Calculated properties

According to HSE06 (partly with r²SCAN force constants) + T-matrix and Boltzmann transport, a substitutional Mn impurity at the Si site in 4H-silicon carbide (orientation-averaged, quasicubic silicon position in the 4H lattice, net charge +1, 2 unpaired e⁻, defect conc. 1 x 10^20 cm^-3, free-carrier scattering not included) (remark: the same calculation in r2SCAN missed its lab check on dopants that give free carriers; the defect's scattering is probably a little low; leaves out scattering by the defect's spin or reorientation; from a small supercell, whose images affect the defect strongly) has a thermal conductivity (lattice part, 200 K) of 433 W/(m·K), a thermal conductivity (lattice part, 400 K) of 174 W/(m·K) and a thermal conductivity (lattice part, 600 K) of 115 W/(m·K).